DFT results

Crystal	Symmetry	System	Functional	Density of electronic states g(E) within roughly 0.4 eV on either side of the Fermi level [states/eV per atom]
Ba1 Cu8 P4	P-1	Zn substituting for Cu (11-fold site), substituted fraction x = 1/16	r2SCAN+SOC	0.264